Computed values

r²SCAN+rVV10 predicts that Nb on Bi's site in rhombohedral Bi2Se3 (space group R-3m) has a QTAIM charge of the Nb atom with the defect in the +2 charge state of 1.80 e and a QTAIM charge of the Nb atom with the defect in the +1 charge state of 1.67 e.